Computed values

Task: estimate the r2SCAN result for Ti3Cu4 (space group I4/mmm).
Answer: L* 80, CIELAB a* -3, color parameter b* 8 and CIELAB chroma C* 9

Task: estimate the r2SCAN result for Pt4Ag3 (space group Cm).
Answer: L* 85, CIELAB a* 0.00, color parameter b* 4 and CIELAB chroma C* 4

Q: What does r2SCAN give for Ba2SnN2 (space group Cmce)?
A: The L* is 59, the CIELAB a* is -1, the color parameter b* is -4 and the CIELAB chroma C* is 4.

Q: What does r2SCAN+rVV10 give for Y6SnBi2Te3 (space group C2/m)?
A: The L* is 66, the CIELAB a* is 0.00, the color parameter b* is -1 and the CIELAB chroma C* is 1.